DFT results

crystal  symmetry  theory  energy of mixing ΔE_mix (reference states: SrClBr and CaClBr, both in space group P21/m) [meV per atom]
SrCa3Cl4Br4  Cm  optB88-vdW  4.470